First-principles data

compound	system	theory	remark	result
the aqueous cleavage of the Si-C bond of Si(OSiH3)3-CH3 (a cluster model of a low-k organosilicate) by HF	3 further explicit waters, etchant at 1 mol/L, direct path with no adduct	DLPNO-CCSD(T)/CBS//B3LYP-D4 plus ωB97M-V/SMD solvation	this method missed its lab check; the change with temperature is unreliable	log10 of the Eyring rate per bond in s⁻¹ (80 °C, 1 mol/L of etchant) -16.5
aqueous Mo-O scission with NH3 as the etching species (MoO2(OH)-OMoO2OH cluster for MoO3)	3 further explicit waters, etchant at 1 mol/L, a path on which the metal first binds the new group	LC-ωPBE-D3(BJ)/SMD//B3LYP-D4	this method missed its lab check; the change with temperature is unreliable; the metal has fewer neighbors than in many solids, so may react far more easily than its film; the metal may hold too few waters; ωB97M-V's barriers on metals are below measured ones; forms with a further bridge, which can be much lower, were left out	log10 of the Eyring rate per bond in s⁻¹ (80 °C, 1 mol/L of etchant) 2.3
aqueous cleavage of the Si-O bond of Si(OH)2-O in the ring Si(OH)2O(Si(OH)2O)2 (a cluster model of strained SiO2) by H3PO4	3 further explicit waters, etchant at 1 mol/L, associative path	ωB97M-V/C-PCM//B3LYP-D4	this method missed its lab check; the change with temperature is unreliable	log10 of the Eyring rate per bond in s⁻¹ (80 °C, 1 mol/L of etchant) -0.4; log10 of the Eyring rate per bond in s⁻¹ (160 °C, 1 mol/L of etchant) -0.3
aqueous cleavage of the Hf-O bond of Hf(OH)3-OY(OH)2(H2O) (a cluster model of doped or mixed HfO2) by acid hydrolysis with H3O⁺	3 further explicit waters, etchant at 1 mol/L, hydrolysis	LC-ωPBE-D3(BJ)/SMD//B3LYP-D4	this method missed its lab check; the change with temperature is unreliable; the metal has fewer neighbors than in many solids, so may react far more easily than its film; the metal may hold too few waters; ωB97M-V's barriers on metals are below measured ones; forms with a further bridge, which can be much lower, were left out	log10 of the Eyring rate per bond in s⁻¹ (80 °C, 1 mol/L of etchant) 7.2; log10 of the Eyring rate per bond in s⁻¹ (160 °C, 1 mol/L of etchant) 8.4
the aqueous cleavage of the Si-C bond of Si(OH)3-C(SiH3)3 (a cluster model of SiC or SiCO) by acid hydrolysis with H3O⁺	3 further explicit waters, etchant at 1 mol/L, associative path	r2SCAN-D4/SMD//B3LYP-D4	this method missed its lab check; the change with temperature is unreliable; probably too high, as the hydronium must stay beside the bond	log10 of the Eyring rate per bond in s⁻¹ (80 °C, 1 mol/L of etchant) -12.8; log10 of the Eyring rate per bond in s⁻¹ (160 °C, 1 mol/L of etchant) -10.0
H3PO4-mediated Si–N bond cleavage in the Si(OH)3-NH2 cluster model of SiN_x in water	1 further explicit water, etchant at 1 mol/L, associative path	r2SCAN-D4/SMD//B3LYP-D4	this method missed its lab check; the change with temperature is unreliable; ωB97M-V's Si-N barriers are far below those from measured etch rates	log10 of the Eyring rate per bond in s⁻¹ (80 °C, 1 mol/L of etchant) 9.3; log10 of the Eyring rate per bond in s⁻¹ (160 °C, 1 mol/L of etchant) 10.2
Si–N bond-breaking step in wet etching of silicon nitride by aqueous HF (SiF-NH at one corner of a Si4(NH)6 cage cluster, H at the others)	3 further explicit waters, etchant at 1 mol/L, associative path	LC-ωPBE-D3(BJ)/SMD//B3LYP-D4	this method missed its lab check; the change with temperature is unreliable; ωB97M-V's Si-N barriers are far below those from measured etch rates	log10 of the Eyring rate per bond in s⁻¹ (80 °C, 1 mol/L of etchant) 6.9
aqueous reaction Y(OH)2(H2O)-OSi(OH)3 + HF (Y–O cleavage, Y silicate cluster model)	3 further explicit waters, etchant at 1 mol/L, a path on which the metal first binds the new group	PBE0-D3(BJ)/SMD//B3LYP-D4	this method missed its lab check; the change with temperature is unreliable; the metal has fewer neighbors than in many solids, so may react far more easily than its film; the metal may hold too few waters; ωB97M-V's barriers on metals are below measured ones; forms with a further bridge, which can be much lower, were left out	log10 of the Eyring rate per bond in s⁻¹ (80 °C, 1 mol/L of etchant) 7.2
Ge–H cleavage of Ge(GeH3)2(OH)-H by HF2⁻ (germanium cluster model, aqueous)	3 further explicit waters, etchant at 1 mol/L, associative path	ωB97M-V/C-PCM//B3LYP-D4	this method missed its lab check; the change with temperature is unreliable; ωB97M-V's barriers for Ge and SiGe are far above those from measured etch rates	log10 of the Eyring rate per bond in s⁻¹ (80 °C, 1 mol/L of etchant) -6.4
aqueous Si–O hydrolysis (cluster: Si(OSiH3)F2-OSiH3, model for: SiO2, reagent: H2O, assisting species: HF)	3 further explicit waters, etchant at 1 mol/L, associative path	PBE0-D3(BJ)/SMD//B3LYP-D4	this method missed its lab check; the change with temperature is unreliable	log10 of the Eyring rate per bond in s⁻¹ (80 °C, 1 mol/L of etchant) 1.9
Si cluster model Si(SiH3)3-H undergoing Si-H oxidation by peroxyacetic acid in water	3 further explicit waters, etchant at 1 mol/L, one-step oxidation	LC-ωPBE-D3(BJ)/SMD//B3LYP-D4	this method missed its lab check; the change with temperature is unreliable; B3LYP-D4 and ωB97M-V disagree, so the saddle may be misplaced	log10 of the Eyring rate per bond in s⁻¹ (80 °C, 1 mol/L of etchant) -13.0
wet-etch reaction in which aqueous OH⁻ breaks the Ge-Ge bond of germanium modeled as a GeH2(GeH3)-GeH3 cluster	3 further explicit waters, etchant at 1 mol/L, direct path with no adduct	ωB97M-V/C-PCM//B3LYP-D4	this method missed its lab check; the change with temperature is unreliable; ωB97M-V's barriers for Ge and SiGe are far above those from measured etch rates	log10 of the Eyring rate per bond in s⁻¹ (80 °C, 1 mol/L of etchant) -3.6
the aqueous cleavage of the Si-O bond of SiF3-OSi(OH)3 (a cluster model of SiO2) by F⁻	3 further explicit waters, etchant at 1 mol/L, associative path	r2SCAN-D4/SMD//B3LYP-D4	this method missed its lab check; the change with temperature is unreliable	log10 of the Eyring rate per bond in s⁻¹ (80 °C, 1 mol/L of etchant) 7.9
aqueous Ti-O scission with H3PO4 as the etching species (Ti(OH)2F-OTi(OH)3 cluster for TiO2)	3 further explicit waters, etchant at 1 mol/L, a path on which the metal first binds the new group	r2SCAN-D4/SMD//B3LYP-D4	this method missed its lab check; the change with temperature is unreliable; rough, as its top isn't a saddle; the metal has fewer neighbors than in many solids, so may react far more easily than its film; the metal may hold too few waters; ωB97M-V's barriers on metals are below measured ones; forms with a further bridge, which can be much lower, were left out	log10 of the Eyring rate per bond in s⁻¹ (80 °C, 1 mol/L of etchant) 4.6; log10 of the Eyring rate per bond in s⁻¹ (160 °C, 1 mol/L of etchant) 6.2
breaking of the silicon–silicon bond in SiH3-SiH3 (a molecular model of silicon) by the H2F3⁻ ion in water	3 further explicit waters, etchant at 1 mol/L, associative path	ωB97M-V/C-PCM//B3LYP-D4	this method missed its lab check; the change with temperature is unreliable	log10 of the Eyring rate per bond in s⁻¹ (80 °C, 1 mol/L of etchant) -3.0
the aqueous cleavage of the Si-N bond of Si(NH2)2(OH)-NHSiH3 (a cluster model of silicon nitride) by OH⁻	no further explicit waters, etchant at 1 mol/L, associative path	DLPNO-CCSD(T)/CBS//B3LYP-D4 plus ωB97M-V/SMD solvation	this method missed its lab check; the change with temperature is unreliable; with so few waters the separated reactants lie too high, so the etchant seems too reactive; ωB97M-V's Si-N barriers are far below those from measured etch rates	log10 of the Eyring rate per bond in s⁻¹ (80 °C, 1 mol/L of etchant) 2.0
the aqueous cleavage of the Si-N bond of Si(OSiH3)(NH2)2-NHSiH3 (a cluster model of silicon oxynitride) by water (helped by H3PO4)	3 further explicit waters, etchant at 1 mol/L, associative path	ωB97M-V/C-PCM//B3LYP-D4	this method missed its lab check; the change with temperature is unreliable; probably overstates the barrier, as another protonated group would leave first; ωB97M-V's Si-N barriers are far below those from measured etch rates	log10 of the Eyring rate per bond in s⁻¹ (80 °C, 1 mol/L of etchant) -1.3; log10 of the Eyring rate per bond in s⁻¹ (160 °C, 1 mol/L of etchant) 1.5
aqueous cleavage of the Si-O bond of C6H18O3Si3 (SMILES C[Si]1(C)O[Si](C)(C)[O:2][Si:1](C)(C)O1, between its mapped atoms) by acid hydrolysis with H3O⁺	3 further explicit waters, etchant at 1 mol/L, associative path	LC-ωPBE-D3(BJ)/SMD//B3LYP-D4	this method missed its lab check; the change with temperature is unreliable; probably too high, as the hydronium must stay beside the bond	log10 of the Eyring rate per bond in s⁻¹ (80 °C, 1 mol/L of etchant) -2.5; log10 of the Eyring rate per bond in s⁻¹ (160 °C, 1 mol/L of etchant) -1.3
Ge–H oxidation in Ge(SiH3)F2–H (SiGe model cluster) by HO2⁻(aq)	3 further explicit waters, etchant at 1 mol/L, multistep oxidation	PBE0-D3(BJ)/SMD//B3LYP-D4	this method missed its lab check; the change with temperature is unreliable; ωB97M-V's barriers for Ge and SiGe are far above those from measured etch rates	log10 of the Eyring rate per bond in s⁻¹ (80 °C, 1 mol/L of etchant) -2.4
acid hydrolysis of the Ge–Te bond in the GeTe cluster model GeH2(OH)-TeGeH3 by aqueous H3O⁺	3 further explicit waters, etchant at 1 mol/L, direct path with no adduct	ωB97M-V/C-PCM//B3LYP-D4	this method missed its lab check; the change with temperature is unreliable; probably too high, as the hydronium must stay beside the bond	log10 of the Eyring rate per bond in s⁻¹ (80 °C, 1 mol/L of etchant) -7.2; log10 of the Eyring rate per bond in s⁻¹ (160 °C, 1 mol/L of etchant) -5.2
the aqueous cleavage of the Si-H bond of Si(OSiH3)3-H (a cluster model of silicon's native oxide) by H3PO4	3 further explicit waters, etchant at 1 mol/L, associative path	LC-ωPBE-D3(BJ)/SMD//B3LYP-D4	this method missed its lab check; the change with temperature is unreliable	log10 of the Eyring rate per bond in s⁻¹ (80 °C, 1 mol/L of etchant) -4.8; log10 of the Eyring rate per bond in s⁻¹ (160 °C, 1 mol/L of etchant) -3.7
aqueous oxidation of the Si-Si bond of Si(OSiH3)(SiH3)(OH)-SiH3 (a cluster model of silicon with oxygen) by HO2⁻	3 further explicit waters, etchant at 1 mol/L, multistep oxidation	PBE0-D3(BJ)/SMD//B3LYP-D4	this method missed its lab check; the change with temperature is unreliable	log10 of the Eyring rate per bond in s⁻¹ (80 °C, 1 mol/L of etchant) 7.1
the aqueous cleavage of the Si-O bond of Si(OH)3-OCH3 (a cluster model of deposited SiO2) by HF	3 further explicit waters, etchant at 1 mol/L, associative path	r2SCAN-D4/SMD//B3LYP-D4	this method missed its lab check; the change with temperature is unreliable	log10 of the Eyring rate per bond in s⁻¹ (80 °C, 1 mol/L of etchant) 3.0
the aqueous cleavage of the Ge-Si bond of Ge(GeH3)2(OH)-SiH3 (a cluster model of SiGe) by F⁻	3 further explicit waters, etchant at 1 mol/L, direct path with no adduct	ωB97M-V/C-PCM//B3LYP-D4	this method missed its lab check; the change with temperature is unreliable; ωB97M-V's barriers for Ge and SiGe are far above those from measured etch rates	log10 of the Eyring rate per bond in s⁻¹ (80 °C, 1 mol/L of etchant) -9.0